Task: estimate the DFT-PBEsol result for MgTiF6 (space group Fm-3m) (on the lattice of MgZrF6).
Answer: calculated electronic band gap 4.44 eV

Q: What does hybrid DFT (HSE06) give for Ag2B (space group Immm)?
A: The calculated electronic band gap is 0.00 eV.